First-principles data

reaction Al(CH3)2Cl* → Al(CH3)Cl* + CH3* on Al-terminated RuAl(100) precovered with 1.9 tmm per nm², 1.07 nm² cell, tmm: trimethylenemethane; harmonic transition-state theory on rev-vdW-DF2 (remark: this method missed its lab check on clean surfaces' barriers; the barrier may be too high, as the path starts above the reactants' lowest state; no saddle, and the path may rise further; may be too fast, as any rise to the separated fragments isn't counted); log10 of the forward rate constant in s⁻¹ at 200 °C 1.9; log10 of the forward rate constant in s⁻¹ at 300 °C 3.7; log10 of the forward rate constant in s⁻¹ at 400 °C 4.9; log10(s_r) at 300 °C, with s_r the reactive sticking coefficient without blocking by the layer -0.3
the reaction N2H4* → 2 NH2* on Ir(211) precovered with 1.6 (EtCp) per nm², 1.82 nm² cell; harmonic transition-state theory on optB88-vdW//rev-vdW-DF2 (remark: the same calculation in rev-vdW-DF2 missed its lab check on clean surfaces' barriers); log10 of the forward rate constant in s⁻¹ at 200 °C 12.2; log10 of the forward rate constant in s⁻¹ at 300 °C 12.4; log10 of the forward rate constant in s⁻¹ at 400 °C 12.6; common logarithm of the rate constant of the back reaction in s⁻¹ per site, at 300 °C and unit coverages -10.0
surface dissociation step CHN(CH)CH2CH2N* + * → CHN(CH)CH2CHN* + H* on Co/Si-terminated CoSi2(110); harmonic transition-state theory on RPBE//rev-vdW-DF2; log10 of the forward rate constant in s⁻¹ at 200 °C -1.9; log10 of the forward rate constant in s⁻¹ at 300 °C 0.7; log10 of the forward rate constant in s⁻¹ at 400 °C 2.5; common logarithm of the rate constant of the back reaction in s⁻¹ per site, at 300 °C and unit coverages 9.5
*CF2 → *CF + *F over Pt(111); harmonic transition-state theory on optB88-vdW//rev-vdW-DF2 (remark: the same calculation in rev-vdW-DF2 missed its lab check on barriers); log10 of the forward rate constant in s⁻¹ at 200 °C 5.1; log10 of the forward rate constant in s⁻¹ at 300 °C 6.5; log10 of the forward rate constant in s⁻¹ at 400 °C 7.5; common logarithm of the rate constant of the back reaction in s⁻¹ per site, at 300 °C and unit coverages 6.2
splitting of chemisorbed SiCl2I2 into adsorbed SiClI2 and a chlorine adatom on Si-terminated Mo5Si3(110); harmonic transition-state theory on r2SCAN+rVV10//rev-vdW-DF2 (remark: the same calculation in rev-vdW-DF2 missed its lab check on barriers; DFT didn't follow the whole path); log10 of the forward rate constant in s⁻¹ at 200 °C 11.7; log10 of the forward rate constant in s⁻¹ at 300 °C 11.9; log10 of the forward rate constant in s⁻¹ at 400 °C 12.0; common logarithm of the rate constant of the back reaction in s⁻¹ per site, at 300 °C and unit coverages -2.3; common logarithm of the reaction probability per molecule striking the surface from the gas at 300 °C 0.0
the reaction Ru(dmbd)(CO)3* → Ru(dmbd)(CO)2* + CO* on Ru(0001) precovered with 3.8 NH per nm², 1.59 nm² cell, dmbd: 2,3-dimethylbutadiene; harmonic transition-state theory on rev-vdW-DF2 (remark: this method missed its lab check on clean surfaces' barriers; a ligand is bound by another atom than usual; may be too fast, as any rise to the separated fragments isn't counted); log10 of the forward rate constant in s⁻¹ at 200 °C 10.4; log10 of the forward rate constant in s⁻¹ at 300 °C 10.9; log10 of the forward rate constant in s⁻¹ at 400 °C 11.3
elementary step Ti(cyclo[CCHCHCHCH])* → Ti* + cyclo[CCHCHCHCH]* over TiN(100) with mixed N/Ti termination; harmonic transition-state theory on rev-vdW-DF2 (remark: this method missed its lab check on barriers); log10 of the forward rate constant in s⁻¹ at 200 °C -17.7; log10 of the forward rate constant in s⁻¹ at 300 °C -12.2; log10 of the forward rate constant in s⁻¹ at 400 °C -8.3; common logarithm of the rate constant of the back reaction in s⁻¹ per site, at 300 °C and unit coverages 8.3
elementary step Si3H8(ads) + I(ads) → SiH3SiH2SiH2(ads) + HI(ads) on Si-terminated TaSi2(10-12) at a precoverage of 6.5 I nm⁻², surface cell area 1.53 nm²; harmonic transition-state theory on RPBE//rev-vdW-DF2 (remark: the surface itself rearranges; an adsorbed state may be short-lived; it may split as it lands; the barrier may be too high, as the path starts above the reactants' lowest state; the layer rearranges into a higher form than its reference, and a lower one may exist; the search may have missed a lower arrangement of the layer; a lower path, on which other bonds change too, may exist); log10 k_fwd (s⁻¹ per site, unit coverages) at 200 °C -19.6; log10 k_fwd (s⁻¹ per site, unit coverages) at 300 °C -14.2; log10 k_fwd (s⁻¹ per site, unit coverages) at 400 °C -10.5
NH3* dissociating to NH2* + H* on Al/Cu-terminated η2-CuAl(001) (b < c < a); harmonic transition-state theory on optB88-vdW//rev-vdW-DF2 (remark: the same calculation in rev-vdW-DF2 missed its lab check on barriers); log10 of the forward rate constant in s⁻¹ at 200 °C 5.4; log10 of the forward rate constant in s⁻¹ at 300 °C 6.7; log10 of the forward rate constant in s⁻¹ at 400 °C 7.6; common logarithm of the rate constant of the back reaction in s⁻¹ per site, at 300 °C and unit coverages 1.8; common logarithm of the reaction probability per molecule striking the surface from the gas at 300 °C -0.2
Co(0001): Zn(C2H5)(acac)* -> Zn(C2H5)* + acac*, acac: acetylacetonate; harmonic transition-state theory on r2SCAN+rVV10//rev-vdW-DF2 (remark: the same calculation in rev-vdW-DF2 missed its lab check on barriers; a bond is so stretched that an adsorbate may be little more than its pieces; the path may not begin at the reactant's pose; no saddle, as the path falls straight to the products); log10 of the forward rate constant in s⁻¹ at 200 °C 12.0; log10 of the forward rate constant in s⁻¹ at 300 °C 12.0; log10 of the forward rate constant in s⁻¹ at 400 °C 12.0
dissociation of adsorbed SiH2I2 into adsorbed SiH2I and I on the Si-terminated C54-TiSi2(111) surface precovered with 3.7 N(CH3)2/nm², surface cell area 1.36 nm²; harmonic transition-state theory on RPBE//rev-vdW-DF2 (remark: it may split as it lands; the layer rearranges into a higher form than its reference, and a lower one may exist; the reactant is unbound in this method, so this means little); log10 of the forward rate constant in s⁻¹ at 200 °C -4.0; log10 of the forward rate constant in s⁻¹ at 300 °C -1.1; log10 of the forward rate constant in s⁻¹ at 400 °C 0.9
AlI3* → AlI2* + I* step on Al/Ni-terminated NiAl(110) carrying 1.2 preadsorbed N,N'-diisopropylacetamidinate (iPr-amd) ligands per nm², 1.64 nm² cell, iPr-amd: N,N'-diisopropylacetamidinate; harmonic transition-state theory on r2SCAN+rVV10//rev-vdW-DF2 (remark: the same calculation in rev-vdW-DF2 missed its lab check on clean surfaces' barriers; a bond is so stretched that an adsorbate may be little more than its pieces; an adsorbed state may be short-lived; it may split as it lands; no saddle was found on the path; may be too fast, as any rise to the separated fragments isn't counted); log10 of the forward rate constant in s⁻¹ at 200 °C 12.3; log10 of the forward rate constant in s⁻¹ at 300 °C 12.6; log10 of the forward rate constant in s⁻¹ at 400 °C 12.7
CH3CH2CH2CH2* dissociation into CH3CH2CH2CH* + H* on ScSi(010) (Sc/Si termination, c < a < b setting); harmonic transition-state theory on r2SCAN+rVV10//rev-vdW-DF2 (remark: the same calculation in rev-vdW-DF2 missed its lab check on barriers); log10 of the forward rate constant in s⁻¹ at 200 °C -4.5; log10 of the forward rate constant in s⁻¹ at 300 °C -1.5; log10 of the forward rate constant in s⁻¹ at 400 °C 0.7; common logarithm of the rate constant of the back reaction in s⁻¹ per site, at 300 °C and unit coverages 4.2
surface reaction Hf(CH3O)(CH3)* → Hf(CH3)* + CH3O* on the Si termination of HfSi(210) indexed with b < c < a; harmonic transition-state theory on RPBE//rev-vdW-DF2; log10 of the forward rate constant in s⁻¹ at 200 °C -2.5; log10 of the forward rate constant in s⁻¹ at 300 °C 0.2; log10 of the forward rate constant in s⁻¹ at 400 °C 2.1; common logarithm of the rate constant of the back reaction in s⁻¹ per site, at 300 °C and unit coverages 7.2
decomposition of surface-bound HCOOH to surface-bound COOH and H on Rh(111) with 3.0 coadsorbed CH2CHCH2 per nm², surface cell area 1.01 nm²; harmonic transition-state theory on rev-vdW-DF2 (remark: this method missed its lab check on clean surfaces' barriers); log10 of the forward rate constant in s⁻¹ at 200 °C 9.4; log10 of the forward rate constant in s⁻¹ at 300 °C 10.0; log10 of the forward rate constant in s⁻¹ at 400 °C 10.4
reaction C2* → 2 C* on Al/Co-terminated CoAl(110) precovered with 14.3 Al per nm², surface cell area 0.91 nm²; harmonic transition-state theory on rev-vdW-DF2 (remark: this method missed its lab check on clean surfaces' barriers; an adsorbed state may be short-lived; the barrier may be too high, as the path starts above the reactants' lowest state; the surface itself rearranges); log10 of the forward rate constant in s⁻¹ at 200 °C 2.9; log10 of the forward rate constant in s⁻¹ at 300 °C 4.6; log10 of the forward rate constant in s⁻¹ at 400 °C 5.9
splitting of chemisorbed CH3CHCHC(CH3)O into adsorbed CH3CCHC(CH3)O and a hydrogen adatom on Al-terminated Ni2Al3(10-11); harmonic transition-state theory on RPBE//rev-vdW-DF2; log10 of the forward rate constant in s⁻¹ at 200 °C -5.4; log10 of the forward rate constant in s⁻¹ at 300 °C -2.2; log10 of the forward rate constant in s⁻¹ at 400 °C 0.0; common logarithm of the rate constant of the back reaction in s⁻¹ per site, at 300 °C and unit coverages 0.9; common logarithm of the reaction probability per molecule striking the surface from the gas at 300 °C -4.1
reaction Al(MeCp)(CH3)2* → Al(MeCp)(CH3)* + CH3* on Al-terminated D023-ZrAl3(110); harmonic transition-state theory on optB88-vdW//rev-vdW-DF2 (remark: the same calculation in rev-vdW-DF2 missed its lab check on barriers; no saddle was found on the path); log10 of the forward rate constant in s⁻¹ at 200 °C 13.0; log10 of the forward rate constant in s⁻¹ at 300 °C 13.1; log10 of the forward rate constant in s⁻¹ at 400 °C 13.1; common logarithm of the rate constant of the back reaction in s⁻¹ per site, at 300 °C and unit coverages 10.6; common logarithm of the reaction probability per molecule striking the surface from the gas at 300 °C 0.0
Ta(NH2)Br5* → TaBr5* + NH2* on the N-terminated ε-TaN(10-11) surface; harmonic transition-state theory on RPBE//rev-vdW-DF2 (remark: the path may rise further; only an estimate, as no saddle converged; a reactant or product has no intact minimum; further bonds break past the saddle); log10 of the forward rate constant in s⁻¹ at 200 °C 5.6; log10 of the forward rate constant in s⁻¹ at 300 °C 6.7; log10 of the forward rate constant in s⁻¹ at 400 °C 7.5
formation of 2 NH2* from N2H4* on Mo(321) at a precoverage of 2.7 CH2CHCH2 nm⁻², surface cell area 1.11 nm²; harmonic transition-state theory on optB88-vdW//rev-vdW-DF2 (remark: the same calculation in rev-vdW-DF2 missed its lab check on clean surfaces' barriers; the layer rearranges into a higher form than its reference, and a lower one may exist); log10 of the forward rate constant in s⁻¹ at 200 °C 13.0; log10 of the forward rate constant in s⁻¹ at 300 °C 13.1; log10 of the forward rate constant in s⁻¹ at 400 °C 13.1
the reaction Pt(CH3)2(CO)2* → Pt(CH2)(CH3)(CO)2* + H* on Si-terminated PtSi(011) (axes b < a < c) precovered with 17.7 Pt per nm², 1.58 nm² cell; harmonic transition-state theory on rev-vdW-DF2 (remark: this method missed its lab check on clean surfaces' barriers; an adsorbed state may be short-lived; it may split as it lands; the surface itself rearranges; only an estimate, as no saddle converged; may be too fast, as any rise to the separated fragments isn't counted); log10 of the forward rate constant in s⁻¹ at 200 °C 8.6; log10 of the forward rate constant in s⁻¹ at 300 °C 9.2; log10 of the forward rate constant in s⁻¹ at 400 °C 9.7
RuF5(ad) → RuF4(ad) + F(ad) on RuSi(110) (CsCl prototype, Ru/Si-terminated) with Ru precoverage 16.5 nm⁻², surface cell area 0.97 nm²; harmonic transition-state theory on r2SCAN+rVV10//rev-vdW-DF2 (remark: the same calculation in rev-vdW-DF2 missed its lab check on clean surfaces' barriers; the program warned about an electronic state; it may split as it lands; may be too fast, as any rise to the separated fragments isn't counted); log10 of the forward rate constant in s⁻¹ at 200 °C 9.4; log10 of the forward rate constant in s⁻¹ at 300 °C 10.1; log10 of the forward rate constant in s⁻¹ at 400 °C 10.7
Si2H6* dissociation to 2 SiH3* on the Si-terminated (112) surface of tetragonal WSi2 with 12.9 O adatoms per nm², surface cell area 1.24 nm²; harmonic transition-state theory on rev-vdW-DF2 (remark: this method missed its lab check on clean surfaces' barriers; the surface itself rearranges; may include a further rebuilding of the surface; only an estimate, as no saddle converged); log10 of the forward rate constant in s⁻¹ at 200 °C -18.7; log10 of the forward rate constant in s⁻¹ at 300 °C -13.0; log10 of the forward rate constant in s⁻¹ at 400 °C -9.0; common logarithm of the rate constant of the back reaction in s⁻¹ per site, at 300 °C and unit coverages -11.2; log10(s_r) at 300 °C, with s_r the reactive sticking coefficient without blocking by the layer -24.4
elementary step SiH4(ads) + Br(ads) → SiH3(ads) + HBr(ads) on Si-terminated Mo3Si(110) at a precoverage of 7.4 Br nm⁻², surface cell area 1.35 nm²; harmonic transition-state theory on optB88-vdW//rev-vdW-DF2 (remark: the same calculation in rev-vdW-DF2 missed its lab check on clean surfaces' barriers; the barrier may be too high, as the path starts above the reactants' lowest state; the layer rearranges into a higher form than its reference, and a lower one may exist; only an estimate, as no saddle converged); log10 k_fwd (s⁻¹ per site, unit coverages) at 200 °C -26.4; log10 k_fwd (s⁻¹ per site, unit coverages) at 300 °C -20.0; log10 k_fwd (s⁻¹ per site, unit coverages) at 400 °C -15.4